Calculated properties

According to SCAN, the (110) surface of rock salt AlAs (13.0 Å thick film) (remark: doubtful) has a density of states within about 0.2 eV of the Fermi level of 0.246 states/eV per atom.